Calculated properties

Within CCSD(T)//ωB97X-D3(BJ), BCl3 + AlI3 → BCl2I + AlClI2 (gas-phase ligand exchange) (remark: not checked against measurements) is found to have an enthalpy of reaction at 298 K of 15.4 kJ/mol. Within optB88-vdW//rev-vdW-DF2, Hf(NH3)CpCl2 adsorbed on Hf/N-terminated HfN(100) (remark: the same calculation in rev-vdW-DF2 missed its lab check; the program warned about an electronic state; some starts fell apart, so it may be short-lived) is found to have a ΔEf (vs. Hf(s), CH4(g), HCl(g), NH3(g), H2(g)) of -1.36 eV. an isolated pair of neutral Ga and Hg atoms (lowest electronic state found, classical scattering by the repulsive part of the potential, by centre-of-mass energy) was studied in scalar-relativistic r²SCAN (remark: not checked against measurements), where its transport cross section at 100 eV equals 4.81 Å², its transport cross section at 300 eV equals 3.12 Å², its transport cross section at 1000 eV equals 1.75 Å² and its transport cross section at 3000 eV equals 0.972 Å². Within scalar-relativistic Hartree-Fock, a neutral Sc atom interacting with a neutral Br atom in vacuum (collision: head-on, energy: CM frame, electronic state: lowest found) (remark: not checked against measurements) is found to have a minimum approach distance at an energy of 1000 eV of 0.544 Å and a minimum approach distance at an energy of 3000 eV of 0.3771 Å.